First-principles data

With LDA, we obtain for Zn6P3IBr2 [P31m] an excess enthalpy over a mechanical mixture of P3m1 Zn2PI and P3m1 Zn2PBr of -1.545 meV/atom.